DFT results

A complex of a gold substitutional and a gallium substitutional in diamond cubic silicon (charge 0, spin 1, about C3v symmetry, nucleus: Si with 3 Si at 2.34 to 2.36 Å and 1 Au at 2.42 Å, 2.42 Å from the atom with the most spin, mean of 3 alike) was studied in HSE06 (remark: the ground state is unsure; the isotropic part lacks core polarization), where its smallest-magnitude principal value of the ²⁹Si hyperfine tensor equals -26.2 MHz, its ²⁹Si hyperfine parameter A2 (principal values ordered by magnitude) equals -26.6 MHz and its largest-magnitude principal value of the ²⁹Si hyperfine tensor equals -72.8 MHz.
A complex of a carbon dopant on a silicon site and a magnesium dopant on a silicon site in β-silicon nitride (charge -1, spin 1/2, about C1 symmetry, nucleus: Si with 4 N at 1.70 to 1.74 Å, 1.7 Å from the atom with the most spin) was studied in HSE06 (remark: the isotropic part lacks core polarization), where its smallest-magnitude principal value of the ²⁹Si hyperfine tensor equals 26.8 MHz, its ²⁹Si hyperfine parameter A2 (principal values ordered by magnitude) equals 28.4 MHz and its largest-magnitude principal value of the ²⁹Si hyperfine tensor equals 29.9 MHz.
Within HSE06, Os on Si's site in 4H-SiC in P63mc (4H polytype, charge -1, spin 1/2, on the hexagonal site of Si, about Cs symmetry, nucleus: Si with 4 C at 1.88 to 1.90 Å, 3.09 Å from the atom with the most spin, mean of 2 alike) (remark: the isotropic part lacks core polarization) is found to have a smallest-magnitude principal value of the ²⁹Si hyperfine tensor of -12.9 MHz, a ²⁹Si hyperfine parameter A2 (principal values ordered by magnitude) of -13.2 MHz and a largest-magnitude principal value of the ²⁹Si hyperfine tensor of -15.8 MHz.
Within HSE06, a complex of a boron dopant on a silicon site and fluorine in an interstitial position in zinc-blende Si0.5Ge0.5 (an ordered alloy, charge -1, spin 1/2, about C3v symmetry, nucleus: Si with 4 Ge at 2.40 to 2.41 Å, 5.97 Å from the atom with the most spin, mean of 6 alike) (remark: this charge is never the stable one; probably depends on the cell's size; the isotropic part lacks core polarization) is found to have a smallest-magnitude principal value of the ²⁹Si hyperfine tensor of -10.4 MHz, a ²⁹Si hyperfine parameter A2 (principal values ordered by magnitude) of -10.8 MHz and a largest-magnitude principal value of the ²⁹Si hyperfine tensor of -12.1 MHz.
Within HSE06, a complex of an aluminum dopant on a silicon site and a zirconium dopant on a silicon site in α-quartz silica (charge 0, spin 1/2, about C1 symmetry, nucleus: Si with 4 O at 1.60 to 1.62 Å, 4.78 Å from the atom with the most spin) (remark: HSE06, which gave the structure, may spread the hole too far; the isotropic part lacks core polarization) is found to have a smallest-magnitude principal value of the ²⁹Si hyperfine tensor of 0.39 MHz, a ²⁹Si hyperfine parameter A2 (principal values ordered by magnitude) of 0.74 MHz and a largest-magnitude principal value of the ²⁹Si hyperfine tensor of 0.79 MHz.
A complex of a silicon antisite on the hafnium site and an yttrium dopant on a hafnium site in hafnon (hafnium silicate) (charge 0, spin 1/2, about Cs symmetry, nucleus: Si with 5 O at 1.72 to 1.83 Å and 1 Si at 2.51 Å, part of the defect, 2.72 Å from the atom with the most spin) was studied in HSE06 (remark: a lower, rearranged state exists; the isotropic part lacks core polarization), where its smallest-magnitude principal value of the ²⁹Si hyperfine tensor equals 0.68 MHz, its ²⁹Si hyperfine parameter A2 (principal values ordered by magnitude) equals 0.79 MHz and its largest-magnitude principal value of the ²⁹Si hyperfine tensor equals -0.89 MHz.
A complex of a silicon dopant on an yttrium site and a silicon dopant on an yttrium site in cubic yttrium oxide (charge +1, spin 1/2, on the Y site with 6 O at a mean 2.28 Å and the Y site with 6 O at a mean 2.28 Å, about C1 symmetry, nucleus: Si with 4 O at 1.65 to 1.70 Å, part of the defect, 3.63 Å from the atom with the most spin) was studied in HSE06 (remark: this charge is never the stable one; the isotropic part lacks core polarization), where its smallest-magnitude principal value of the ²⁹Si hyperfine tensor equals -1.62 MHz, its ²⁹Si hyperfine parameter A2 (principal values ordered by magnitude) equals -1.71 MHz and its largest-magnitude principal value of the ²⁹Si hyperfine tensor equals -2.15 MHz.